{"compound": "RbCuGaF6", "space_group": "C2", "method": "DFT (r2SCAN)", "formation energy [eV atom⁻¹]": -2.61}
{"compound": "WRh5Ga4", "space_group": "P4/mmm", "method": "DFT (r2SCAN)", "formation energy [eV atom⁻¹]": -0.59}
{"compound": "Sc3Rh2Ga9", "space_group": "Immm", "method": "DFT (r2SCAN)", "formation energy [eV atom⁻¹]": -0.67}
{"compound": "NbCoNi2", "space_group": "P4/mmm", "method": "DFT (r2SCAN)", "formation energy [eV atom⁻¹]": -0.16}